DFT results

| Crystal | Case | Theory | Remark | Result |
|---|---|---|---|---|
| hydrogenated amorphous SiCN with 39 atomic percent hydrogen (simulated as Si36N22C28H54) | one HF molecule, transition-state geometry, bottleneck of one supercell, Si13C10N3 ring, centered 2 Å from the nearest atom of the pristine host, shortest guest–host distance 1.58 Å for H···H | r2SCAN+rVV10 | the glass is a bond-switching model; for the intact gas, which may also react with the glass | Bader charge of the molecule -0.05 e; bond length in the molecule 0.941 Å; largest displacement of an atom of the glass 0.51 Å; strain energy of the glass 0.13 eV |
| hydrogen-containing amorphous carbon (36 at.% H, cell formula C96H54) | one HCl molecule, at rest in the lowest-energy site of one cell, centered 2.35 Å from the nearest atom of the pristine glass, shortest H–H contact 2.25 Å | r2SCAN+rVV10 | the glass is a bond-switching model; for the intact gas, which may also react with the glass | Bader charge of the molecule -0.05 e; bond length in the molecule 1.317 Å; largest displacement of an atom of the glass 0.23 Å; strain energy of the glass 0.05 eV |
| amorphous InGaZnO4 | one H2O molecule, at one cell's lowest site, centred 2.07 Å from the nearest atom of the undisturbed glass, closest contact H to O 1.62 Å, at rest | r2SCAN+rVV10 | a learned potential made the glass; for the intact gas, which may also react with the glass | Bader charge of the molecule 0.00 e; longest bond length in the molecule 1.014 Å; largest displacement of an atom of the glass 0.34 Å; strain energy of the glass 0.46 eV |
| amorphous silicon oxycarbide with 9% C and no H (modelled as Si42C10O64) | one CO2 molecule, at one cell's lowest site, centred 2.9 Å from the nearest atom of the undisturbed glass, closest contact C to O 2.88 Å, at rest | r2SCAN+rVV10 | the glass is a bond-switching model; for the intact gas, which may also react with the glass | Bader charge of the molecule -0.01 e; longest bond length in the molecule 1.174 Å; largest displacement of an atom of the glass 0.20 Å; strain energy of the glass 0.01 eV |
| amorphous SiO2 (OH/Si = 1/6, modeled as Si36O75H6) | one CO molecule, at rest in the lowest-energy site of one cell, centered 3 Å from the nearest atom of the pristine glass, shortest O–O contact 3.06 Å | r2SCAN+rVV10 | the glass is a bond-switching model | Bader charge of the molecule 0.00 e; bond length in the molecule 1.137 Å; largest displacement of an atom of the glass 0.96 Å; strain energy of the glass 0.03 eV |
| organosilicate glass (SiCOH) with one methyl group to three Si (modelled as Si30C10O55H30) | one NO molecule, at one cell's lowest site, centred 2.65 Å from the nearest atom of the undisturbed glass, closest contact O to H 2.68 Å, at rest | r2SCAN+rVV10 | the glass is a bond-switching model; the search can miss sites where the gas takes an electron or reacts | Bader charge of the molecule -0.02 e; share of the free molecule's spin that stays on it 0.97; bond length in the molecule 1.165 Å; largest displacement of an atom of the glass 0.08 Å; strain energy of the glass 0.01 eV |
| amorphous-phase Al3O3N | one H2 molecule, saddle-point configuration at one model cell's migration bottleneck, inside a ring containing 5 Al, 1 N and 4 O, centre 1.87 Å from the nearest atom of the guest-free glass, minimum guest–host distance 2.02 Å (H–O) | r2SCAN+rVV10 | a learned potential made the glass; bonds of the glass change; for the intact gas, which may also react with the glass | Bader charge of the molecule -0.04 e; bond length in the molecule 0.738 Å; largest displacement of an atom of the glass 1.47 Å; strain energy of the glass 0.82 eV; strain energy that stays once the gas is removed 0.59 eV |
| organosilicate glass (SiCOH) with CH2 as a quarter of its bridges (modelled as Si32C16O48H32) | one NO molecule, at one cell's lowest site, centred 2.94 Å from the nearest atom of the undisturbed glass, closest contact N to H 2.64 Å, at rest | r2SCAN+rVV10 | the glass is a bond-switching model; the search can miss sites where the gas takes an electron or reacts | Bader charge of the molecule -0.02 e; share of the free molecule's spin that stays on it 0.99; bond length in the molecule 1.166 Å; largest displacement of an atom of the glass 0.17 Å; strain energy of the glass 0.01 eV |
| densified amorphous SiO2 | one HCl molecule, at one cell's lowest site, centred 2.78 Å from the nearest atom of the undisturbed glass, closest contact H to O 1.84 Å, at rest | r2SCAN+rVV10 | the glass is a bond-switching model; for the intact gas, which may also react with the glass | Bader charge of the molecule 0.00 e; bond length in the molecule 1.291 Å; largest displacement of an atom of the glass 0.14 Å; strain energy of the glass 0.12 eV |
| hydrogenated amorphous SiCN with 21 atomic percent hydrogen (simulated as Si46N32C26H28) | one CO2 molecule, guest stationary in the most stable position of one cell, its centre 2.44 Å from the nearest atom of the empty glass, nearest guest–host pair C–H at 2.52 Å | r2SCAN+rVV10 | the glass is a bond-switching model; for the intact gas, which may also react with the glass | Bader charge of the molecule -0.05 e; longest bond length in the molecule 1.171 Å; largest displacement of an atom of the glass 0.08 Å; strain energy of the glass 0.01 eV |
| porous methylated silica glass (SiCOH) containing two CH3 groups per three Si (modeled by Si27C18O45H54) | one H2 molecule, saddle-point configuration at the limiting constriction of one cell, centered 2.77 Å from the nearest atom of the unperturbed glass matrix, minimum contact distance 2.72 Å (H to H) | r2SCAN+rVV10 | the glass is a bond-switching model; the top is approximate, as no saddle converged | Bader charge of the molecule 0.00 e; bond length in the molecule 0.744 Å; largest displacement of an atom of the glass 0.08 Å; strain energy of the glass 0.00 eV |
| fluorinated silicate glass (SiOF) containing 7 at.% F (Si36F8O68 cell) | one H2 molecule, guest stationary in the most stable position of one cell, its centre 2.77 Å from the nearest atom of the empty glass, nearest guest–host pair H–F at 2.61 Å | r2SCAN+rVV10 | the glass is a bond-switching model | Bader charge of the molecule 0.01 e; bond length in the molecule 0.746 Å; largest displacement of an atom of the glass 0.08 Å; strain energy of the glass 0.00 eV |
| amorphous-phase Si4O5N2 | one CO2 molecule, guest stationary in the most stable position of one cell, its centre 2.87 Å from the nearest atom of the empty glass, nearest guest–host pair C–O at 2.86 Å | r2SCAN+rVV10 | a learned potential made the glass; for the intact gas, which may also react with the glass | Bader charge of the molecule -0.02 e; longest bond length in the molecule 1.170 Å; largest displacement of an atom of the glass 0.06 Å; strain energy of the glass 0.01 eV |
| hydrogenated amorphous silicon-carbon alloy (a-SiC:H) with 42 at.% H (model composition Si40C44H60) | one NH3 molecule, at rest in the lowest-energy site of one cell, centered 2.8 Å from the nearest atom of the pristine glass, shortest H–H contact 2.36 Å | r2SCAN+rVV10 | the glass is a bond-switching model | Bader charge of the molecule -0.01 e; longest bond length in the molecule 1.021 Å; largest displacement of an atom of the glass 0.06 Å; strain energy of the glass 0.01 eV |
| P-doped amorphous SiO2 (PSG) with eight Si atoms for every P atom (simulation cell Si32P4O74) | one HCl molecule, saddle-point configuration at one model cell's migration bottleneck, inside a ring containing 9 Si, 1 P and 10 O, centre 2.23 Å from the nearest atom of the guest-free glass, minimum guest–host distance 2.14 Å (H–O) | r2SCAN+rVV10 | the glass is a bond-switching model; for the intact gas, which may also react with the glass | Bader charge of the molecule 0.01 e; bond length in the molecule 1.284 Å; largest displacement of an atom of the glass 0.70 Å; strain energy of the glass 0.71 eV |
| amorphous H12Si108 (a-Si:H, 10 at.% H) | one CO2 molecule, guest stationary in the most stable position of one cell, its centre 2.16 Å from the nearest atom of the empty glass, nearest guest–host pair C–H at 2.29 Å | r2SCAN+rVV10 | a learned potential made the glass; for the intact gas, which may also react with the glass | Bader charge of the molecule -0.09 e; longest bond length in the molecule 1.173 Å; largest displacement of an atom of the glass 0.25 Å; strain energy of the glass 0.09 eV |
| borophosphosilicate glass with three B and two P to 14 Si (modelled as Si28B6P4O75) | one Cl2 molecule, at one cell's bottleneck, in a ring of 11 Si, 2 B, 1 P and 14 O atoms, centred 1.82 Å from the nearest atom of the undisturbed glass, closest contact Cl to O 2.68 Å, at the transition state | r2SCAN+rVV10 | the glass is a bond-switching model | Bader charge of the molecule 0.01 e; bond length in the molecule 1.962 Å; largest displacement of an atom of the glass 1.01 Å; strain energy of the glass 0.78 eV |
| organosilicate glass (SiCOH) with one methyl group to each Si (modelled as Si22C22O33H66) | one HCl molecule, at one cell's bottleneck, centred 1.66 Å from the nearest atom of the undisturbed glass, closest contact H to H 1.85 Å, at the transition state | r2SCAN+rVV10 | the glass is a bond-switching model; a lower path may be missing | Bader charge of the molecule 0.00 e; bond length in the molecule 1.281 Å; largest displacement of an atom of the glass 1.35 Å; strain energy of the glass 0.25 eV |